r2SCAN+rVV10 run on amorphous InGaZnO4 with an OH coverage of 6.9 nm⁻², etch step *In + *OH + HF(g) + H2O(g) → *In-F + H2O(g) + H2O(g) (HF turning OH into H2O, with H2O as the proton's relay, with its F going to In), 1.16 nm² slab cell (remark: one patch of a glass that a learned potential made; the saddle covers only a later part of the step; the surface is metastable, as it has a lower form) finished: O-Zn separation at the saddle point (bond broken in the reaction) = 3.55 Å, ν_imag of the transition state (lower bound) = 64 cm^-1
r2SCAN+rVV10 run on fluorinated hexagonal wurtzite (P6_3mc) ZnO(10-10) with 11.9 F/nm², ligand transfer F* + HCOOH → HCOO* + HF, which hands HCOO to a top Zn atom (originally bonded to 4 F and 1 O), 1.34 nm² slab cell (remark: the surface is metastable, as it has a lower form) finished: r(O-Zn) at the TS, bond formed = 2.10 Å, r(H-F) at the TS, bond formed = 1.17 Å, H-O separation at the saddle point (bond broken in the reaction) = 1.17 Å, r‡(F-Zn), shorter of two cleaved bonds = 2.01 Å, F-Zn distance at the transition state, a bond that the reaction breaks, longer of two = 2.68 Å, ν_imag of the transition state (lower bound) = 142 cm^-1